We ran GGA-PBEsol on Nb4Co4SiGe3 in P-43m and found that its Voigt–Reuss–Hill shear modulus is 108.1 GPa, its Hill-averaged Young's modulus is 275.1 GPa, its maximum zone-centre phonon frequency ω_max of the modelled cell is 353.8 1/cm, its mixing energy relative to NbCoGe and NbCoSi in the F4̄3m structure is 0.222 meV atom⁻¹, its isotropic Poisson ratio (VRH) is 0.272 and its polycrystalline P-wave velocity is 6.583 km s⁻¹.